[DFT (PBEsol)] CoCu (space group P6̄m2): aggregate compressional wave velocity VP = 5.566 km/s, aggregate shear-wave velocity VS = 2.794 km/s, ΘD (elastic) = 420.7 K
[GFN1-xTB (tight binding)] ordered AlP₀.₂₅As₀.₅Sb₀.₂₅ (space group I4̄2m): min. optical phonon freq. at Γ (imag. as negative) = 43.52 cm-1
[DFT (PBE)] Al4PAs3 (space group Amm2), -2.4% biaxial strain in the (001) plane, other dimensions held: energy relative to the unstrained structure = 14.19 meV atom⁻¹, mean biaxial stress (tension positive) = -4.291 GPa
[DFT (r2SCAN)] ordered W₀.₅Mo₀.₅Se₂ (space group P6̄m2), +0.5% biaxial strain in the (0001) plane: orientationally averaged effective hole mass (harmonic average) = 0.793 mₑ